{"formula": "adsorbate-free (100) surface of Si0.5Ge0.5 with p(2×2)-ordered tilted dimers", "case": "surface Si atom (bonded to Si and 2 Ge, and to Cl of the adsorbate; 0.5 Å below the adsorbate-free surface's top heavy atom) beside reacted SiMe3Cl (split into C3H9Si (on Ge) and Cl (on Si)), surface coverage 0.82 nm⁻²", "xc": "r2SCAN+rVV10", "remark": "one random arrangement of the alloy; other products may be lower", "r(Si-Si) [angstrom]": 2.37, "shortest Si–Ge bond [angstrom]": 2.41, "maximum Si–Ge bond length [angstrom]": 2.45, "distance from surface Si to the bonded Cl atom of the adsorbate [angstrom]": 2.10}
{"formula": "bare Si(100) slab with p(2×2) dimer buckling", "case": "surface Si atom (bonded to 3 Si, and to Ga of the adsorbate; 0.2 Å below the adsorbate-free surface's top heavy atom) beside intact adsorbed GaEt3, surface coverage 0.85 nm⁻²", "xc": "r2SCAN+rVV10", "remark": "at best metastable, as a reacted form is lower", "r(Si-Si) [angstrom]": 2.36, "distance from surface Si to the bonded Ga atom of the adsorbate [angstrom]": 2.51}